First-principles data

Q: What does r2SCAN-D4//ωB97X-D3(BJ) give for the polar dissociation of an isolated WBr2 molecule to WBr⁺ and Br⁻ by electron impact (remark: not checked against measurements)?
A: The 0 K thermochemical threshold energy is 8.47 eV.

Task: estimate the r2SCAN+rVV10//rev-vdW-DF2 result for the surface reaction cyclo[CCH(O)CCHCHCH](a) → CCHCHCHCCHO(a) on the Mo(111) facet (remark: not checked against measurements).
Answer: reaction energy for separately adsorbed reactants and products -0.45 eV

Task: estimate the scalar-relativistic MP2 result for a pair of neutral Li and Na atoms in vacuum (lowest electronic state found, relative to the separate atoms) (remark: not checked against measurements).
Answer: interaction energy at a separation of 0.25 Å 533.6 eV, interaction energy at a separation of 0.3 Å 368.0 eV, interaction energy at a separation of 0.35 Å 270.1 eV, interaction energy at a separation of 0.4 Å 208.9 eV, interaction energy at a separation of 0.45 Å 165.6 eV and interaction energy at a separation of 0.5 Å 130.5 eV

Q: What does DFT-r2SCAN give for substitutional Ti (Ti_Si) in Si-I (net spin 0 μB at charge 0 and 1 μB at charge -1) (remark: one charge would lose its carrier to a band; such values missed their lab check)?
A: The energy released on relaxing charge state 0 from the equilibrium geometry of charge state -1 to its own is 0.02 eV, the S (q = 0, from the q = -1 geometry) is 0.90, the effective harmonic phonon energy of the q = 0 potential energy curve in the 0/-1 configuration coordinate diagram is 26 meV, the energy released on relaxing charge state -1 from the equilibrium geometry of charge state 0 to its own is 0.02 eV, the S (q = -1, from the q = 0 geometry) is 0.89 and the effective harmonic phonon energy of the q = -1 potential energy curve in the 0/-1 configuration coordinate diagram is 25 meV.

Task: estimate the harmonic transition-state theory on RPBE//rev-vdW-DF2 result for the reaction Ti(CH3C(CH3)O)* → Ti* + CH3C(CH3)O* on Al-terminated γ-TiAl(110) (remark: may include the slab's own magnetism).
Answer: log10 k_fwd (s⁻¹) at 200 °C -4.1, log10 k_fwd (s⁻¹) at 300 °C -1.1, log10 k_fwd (s⁻¹) at 400 °C 1.0 and log10 of the reverse reaction rate per site in s⁻¹ at unit coverages and 300 °C 7.7

Task: estimate the optB88-vdW//rev-vdW-DF2 result for the elementary step CF* -> C* + F* on the W(110) surface (remark: not checked against measurements).
Answer: reaction energy for separately adsorbed reactants and products -1.34 eV

Task: estimate the CCSD(T)//ωB97X-D3(BJ) result for the gas-phase electron-impact dissociative ionization BrCl + e⁻ → Cl⁺ + Br + 2e⁻ (remark: not checked against measurements).
Answer: 0 K thermochemical threshold energy 15.02 eV

Task: estimate the ωB97M-V//ωB97X-D3(BJ) result for the gas-phase dissociation RhF6⁺ (in loosely held pieces) → RhF5⁺ + F (remark: not checked against measurements; far from the other functionals).
Answer: ΔE_diss(0 K) 1.23 eV